Calculations on a 2D sheet of As (uniaxially strained in-plane by +1%, normal to a shortest lattice vector) with HSE06 yield an IP of 4.35 eV.